First-principles data

crystal; system; method; remark; result
gaseous Ni(OAc)2; -; PBE0-D3(BJ); a ground state's spin is unsure; "molecular dipole moment 0.03 D; energy of the highest occupied molecular orbital -7.87 eV; calculated HOMO-LUMO energy gap 5.52 eV; ZPE 270.4 kJ mol⁻¹; S°(298 K) 440 J/(mol K); strongest infrared absorption peak, harmonic wavenumber 1527 cm-1"
gaseous NiCl2(thf); thf: tetrahydrofuran; PBE0-D3(BJ); -; "molecular dipole moment 6.31 D; energy of the highest occupied molecular orbital -7.76 eV; calculated HOMO-LUMO energy gap 4.43 eV; ZPE 318.8 kJ mol⁻¹; S°(298 K) 444 J/(mol K); strongest infrared absorption peak, harmonic wavenumber 456 cm-1"
gaseous In2(C6H12NO)2(Me)4 (C6H12NO has SMILES CC([O-])=NC(C)(C)C); from the crystal with space group P-1, hypothetical packing copied from the Al analogue; rev-vdW-DF2; -; "electric dipole moment 0.91 D; lowest normal-mode frequency (harmonic) 11 cm-1; In-N bond length (avg.) 2.383 Å; In-O bond length (avg.) 2.350 Å; In-C bond length (avg.) 2.164 Å"
gaseous GaH3(NH2Me); -; PBE0-D3(BJ); -; "molecular dipole moment 4.94 D; energy of the highest occupied molecular orbital -7.47 eV; calculated HOMO-LUMO energy gap 6.79 eV; ZPE 231.0 kJ mol⁻¹; S°(298 K) 322 J/(mol K); strongest infrared absorption peak, harmonic wavenumber 1910 cm-1"
isolated system of one neutral chromium atom and one neutral gold atom; lowest electronic state found, positive if the Au end is positive; scalar-relativistic r2SCAN; -; "electric dipole moment μ(r = 1.3 Å) -0.17 D; electric dipole moment μ(r = 1.4 Å) -0.18 D; electric dipole moment μ(r = 1.5 Å) -0.31 D; electric dipole moment μ(r = 1.6 Å) -0.53 D; electric dipole moment μ(r = 1.8 Å) -1.12 D; electric dipole moment μ(r = 2 Å) -1.81 D"
an isolated pair of neutral Ga and Sb atoms; lowest electronic state found, positive if the Sb end is positive; scalar-relativistic r2SCAN; -; "electric dipole moment μ(r = 0.3 Å) -0.63 D; electric dipole moment μ(r = 0.35 Å) -0.94 D; electric dipole moment μ(r = 0.4 Å) -1.88 D; electric dipole moment μ(r = 0.45 Å) 0.62 D; electric dipole moment μ(r = 0.5 Å) -1.42 D; electric dipole moment μ(r = 0.6 Å) -2.70 D"
isolated system of one neutral cobalt atom and one neutral palladium atom; lowest electronic state found, positive if the Pd end is positive; scalar-relativistic r2SCAN; -; "electric dipole moment μ(r = 0.7 Å) 0.42 D; electric dipole moment μ(r = 0.8 Å) 0.44 D; electric dipole moment μ(r = 0.9 Å) 0.56 D; electric dipole moment μ(r = 1 Å) 0.75 D; electric dipole moment μ(r = 1.1 Å) 0.66 D; electric dipole moment μ(r = 1.2 Å) 0.23 D"
gaseous Rh(PF3)2; -; ωB97X-D3(BJ); -; electric dipole moment 3.05 D